r2SCAN+rVV10 predicts that SrBi4S7 (Cm) has a splitting of the top two valence bands of 0.41 eV. r2SCAN meta-GGA predicts that cubic Ca2La6CoRu (Fm-3m) has an E_f of -0.07 eV atom⁻¹. r2SCAN meta-GGA gives cubic Sc6Ga2ON (Fm-3m) an imaginary part of the dielectric constant due to interband transitions at 3 eV of 12 and an imaginary part of the dielectric constant due to interband transitions at 5 eV of 10. r2SCAN+rVV10 predicts that HgGa2Se3S (P1) has a hydrostatic pressure coefficient of the energy gap of 45.0 meV/GPa, a calculated hydrostatic deformation potential of the gap (dE_g/dlnV) of -1.90 eV, a calculated volume deformation potential of the minimum direct band gap of -1.90 eV and a K of 42.2 GPa. r2SCAN meta-GGA gives tetragonal Ti5VPt2 (P-4m2) a maximum spin moment within an atomic sphere of 1.24 Bohr magnetons and a ΔE (lowest non-altermagnetic order minus lowest altermagnetic order) of -16 meV per magnetic atom. r2SCAN+U+rVV10 gives orthorhombic Na2MnBr2Cl2 (Cmmm) an E_f of -1.73 eV atom⁻¹. r2SCAN meta-GGA predicts that tetragonal CaTa2O6 (P4_2/mnm) has an E_above_hull of 75 meV per atom, an energy of cohesion of 7.11 eV atom⁻¹, a theoretical density of 7.31 g/cc and an E_form (SOC) of -3.212 eV atom⁻¹. r2SCAN meta-GGA gives cubic Ni2ZnSi (Fm-3m) a Bader partial charge averaged over Ni sites of -0.30 e, a Bader partial charge averaged over Zn sites of 0.40 e and a Bader partial charge averaged over Si sites of 0.20 e. r2SCAN meta-GGA gives monoclinic RbV2SbO8 (C2/m) an EFG tensor eigenvalue Vzz for Rb of -4.41 ×10²¹ V/m², a (Vxx − Vyy)/Vzz at the Rb site of 0.07, an unsigned quadrupole coupling constant (QCC) of Rb of 14.2 MHz, a highest Rb NQR frequency of 7.12 MHz, an EFG tensor eigenvalue Vzz for V of -2.50 ×10²¹ V/m² and a (Vxx − Vyy)/Vzz at the V site of 0.62. r2SCAN meta-GGA gives tetragonal Y2Rh2Pd (P4/mbm) an imaginary part of the dielectric constant due to interband transitions at 3 eV of 16 and an imaginary part of the dielectric constant due to interband transitions at 5 eV of 7.6. r2SCAN meta-GGA predicts that Na3Sm2BiS6 (C2/m) (remark: 4f levels left out) has an E_above_hull of 0.0 meV per atom, a theoretical density of 4.49 g/cc and an E_form (SOC) of -1.674 eV atom⁻¹. r2SCAN meta-GGA gives triclinic ZrRh4Pt7 (P-1) a 4d-projected local density of states at the Fermi level per eV per zirconium atom of 0.23, a 4d-projected local density of states at the Fermi level per eV per rhodium atom of 1.73 and a 5d-projected local density of states at the Fermi level per eV per platinum atom of 0.98.